{"compound": "wurtzite SiC", "system": "-1.2% biaxial strain in the (10-10) plane", "method": "GW (G0W0@PBE)", "calculated band gap [eV]": 3.10, "measured": "unstrained SiC (2H, P63mc): band gap 3.2 eV"}
{"compound": "monoclinic HfZrSiGe", "space_group": "Pm", "method": "LAK", "calculated band gap [eV]": 0.00}
{"compound": "monoclinic SnGeSeTe", "space_group": "Pm", "method": "HSE06@PBE", "calculated band gap [eV]": 0.87}
{"compound": "TiSnS4", "space_group": "P-3m1", "system": "+2.4% biaxial strain in the (0001) plane", "method": "r2SCAN+rVV10", "calculated band gap [eV]": 0.43}
{"compound": "tetragonal ordered Hf0.5Ti0.5O2", "space_group": "P-4m2", "method": "AM05", "calculated band gap [eV]": 2.37, "measured": "Hf0.5Ti0.5O2 (orthorhombic, Pbcn): optical gap 3.42 eV (film, annealed, indirect allowed transition, XPS Hf:Ti 0.38:0.62, optical absorption)"}
{"compound": "Zr3S4Se2", "system": "nanosheet", "method": "PW91", "calculated band gap [eV]": 0.70}
{"compound": "hexagonal PbHgSeTe", "space_group": "P6_3mc", "system": "+2.4% biaxial strain in the (0001) plane", "method": "HSE06 hybrid DFT", "calculated band gap [eV]": 0.70}
{"compound": "InAl5P2As4", "space_group": "Pmm2", "system": "-2.4% biaxial strain in the (010) plane", "method": "HSE06@PBE", "calculated band gap [eV]": 1.64}